## Si0.5Ge0.5(100), dimers OH-terminated on Si and H-terminated on Ge, alternating sides along the row, band of the Ge-H stretch of GeH bonded to three Si (one mode per cell) at the reacting site after the step O-H* + SiMe3(NMe2) → O-SiMe3* + HNMe2, 1.2 nm² cell
r²SCAN+rVV10 results
remark: one random arrangement of the alloy; the product may have lower forms
average bond length for the stretching mode: 1.537 Å
longitudinal Cartesian force constant between the bonded atoms: 15.2 eV/Å²

## α-cristobalite SiO2(101) with a single-silanol density of 4.9 nm⁻², band of the symmetric C-H stretch of CH3 bonded to C (one mode per cell) at the reacting site after the step O-H* + SiMe3(OEt) → O-SiMe2(OEt)* + CH4, 1.6 nm² cell
DFT-PBEsol results
remark: the product may have lower forms
average bond length for the stretching mode: 1.102 Å